* cubic Rh (space group Fm3̄m, No. 225), freestanding 0.67-nm-thick (110)-oriented thin film, 5-atomic-layer slab, ordered Cl adsorption on the top side at a coverage of 9.8 × 10¹⁴ atoms/cm², conduction along [11̄0] at 300 K: PBEsol on rescaled r2SCAN geometries (remark: not checked against measurements; functionals differ widely on its moments; the adsorbed atoms are so close that they probably repel and overlap) ballistic conductance per unit width at E − E_F = -0.2 eV 12.6 G₀/nm, ballistic conductance per unit width at E − E_F = -0.1 eV 13.6 G₀/nm, ballistic conductance per unit width at E − E_F = +0.1 eV 14.5 G₀/nm, ballistic conductance per unit width at E − E_F = +0.2 eV 15.8 G₀/nm
* cubic RhAl (space group Pm3̄m, No. 221), freestanding 0.42-nm-thick (110)-oriented thin film, 2-layer slab at 300 K, current in the [001] direction: r2SCAN meta-GGA (remark: not checked against measurements) ballistic conductance per unit width at E − E_F = -0.2 eV 5.47 G₀/nm, ballistic conductance per unit width at E − E_F = -0.1 eV 5.14 G₀/nm, ballistic conductance per unit width at E − E_F = +0.1 eV 4.64 G₀/nm, ballistic conductance per unit width at E − E_F = +0.2 eV 4.77 G₀/nm
* cubic NiAl (space group Pm3̄m, No. 221), freestanding 0.61-nm-thick (110)-oriented thin film, 3-atomic-layer slab, ordered Cl adsorption on the top side at a coverage of 8.6 × 10¹⁴ atoms/cm², conduction along [11̄0] at 300 K: PBEsol on rescaled r2SCAN geometries (remark: not checked against measurements; the adsorbed atoms are so close that they probably repel and overlap) ballistic conductance per unit width at E − E_F = -0.2 eV 3.91 G₀/nm, ballistic conductance per unit width at E − E_F = -0.1 eV 4.19 G₀/nm, ballistic conductance per unit width at E − E_F = +0.1 eV 5.56 G₀/nm, ballistic conductance per unit width at E − E_F = +0.2 eV 6.00 G₀/nm
* cubic Mo₃Si (space group Pm3̄n, No. 223), freestanding 0.43-nm-thick (110)-oriented thin film, 5 atomic layers, Si-terminated on both sides, T = 300 K, transport along [001]: RPBE on rescaled r2SCAN geometries (remark: not checked against measurements) ballistic conductance per unit width at E − E_F = -0.2 eV 3.99 G₀/nm, ballistic conductance per unit width at E − E_F = -0.1 eV 3.44 G₀/nm, ballistic conductance per unit width at E − E_F = +0.1 eV 2.35 G₀/nm, ballistic conductance per unit width at E − E_F = +0.2 eV 2.11 G₀/nm